Calculated properties

Co5Cu2Al7 (P4/mmm), Ir substituting for Co (site 2 of 3), 10% Ir by DFT (PBEsol) => electronic DOS in a window of about ±0.4 eV centered on the Fermi energy 0.405 states/eV per atom
Y8GeP3Te4 (R-3m), neutral Y vacancy (next to 1 Ge, 2 P and 3 Te), 32-atom cell by HSE06 hybrid DFT => electronic DOS in a window of about ±0.4 eV centered on the Fermi energy 0.224 states/eV per atom
LaRhAl5 (P4/mmm), neutral H interstitial, 28-atom cell by r²SCAN+SOC => electronic DOS in a window of about ±0.4 eV centered on the Fermi energy 0.284 states/eV per atom
Rh3Ge2 (P-3m1) by HSE06 hybrid DFT (remark: doubtful) => electronic DOS in a window of about ±0.4 eV centered on the Fermi energy 0.243 states/eV per atom
Mo2Nb4Si3Ge (Amm2, #38) by HSE06 hybrid DFT => electronic DOS in a window of about ±0.4 eV centered on the Fermi energy 0.465 states/eV per atom, excess enthalpy over a mechanical mixture of P4/mbm Nb2MoSi2 and P4/mbm Nb2MoGe2 0.526 meV/atom
Ni15CoFe4 (P4/mmm, #123), Al_Fe center (site 1 of 2), doped with 12.5% aluminum by r2SCAN meta-GGA => electronic DOS in a window of about ±0.4 eV centered on the Fermi energy 0.683 states/eV per atom, electron spin polarization in an energy window around EF -59.90 %, total spin moment per cell 46.26 μ_B, maximum local spin moment 3.238 μ_B
Ru6Hf2C (Fm-3m, #225) by vdW-DF-cx => electronic DOS in a window of about ±0.4 eV centered on the Fermi energy 1.040 states/eV per atom
PtPdLu2Si2 (Pc, #7) by vdW-DF-cx => electronic DOS in a window of about ±0.4 eV centered on the Fermi energy 0.570 states/eV per atom
alpha-Ti3C2Si, Gd_Ti center (6-fold site), substituted fraction x = 1/24 by DFT (PBEsol) => electronic DOS in a window of about ±0.4 eV centered on the Fermi energy 0.301 states/eV per atom, electron spin polarization in an energy window around EF -0.79 %, total spin moment per cell 6.852 μ_B, maximum local spin moment 6.765 μ_B
Al12W (Im-3, #204), Be_Al center, doped with 8.33% beryllium by v2-sregTM => electronic DOS in a window of about ±0.4 eV centered on the Fermi energy 0.419 states/eV per atom
Cu6Pt5Pd2NiCo2 (P1, #1) by HSE06 hybrid DFT => electronic DOS in a window of about ±0.4 eV centered on the Fermi energy 0.362 states/eV per atom, electron spin polarization in an energy window around EF -10.63 %, maximum local spin moment 2.435 μ_B
GaAl6P3As4 (C2/m) by GAM => electronic DOS in a window of about ±0.4 eV centered on the Fermi energy 0.378 states/eV per atom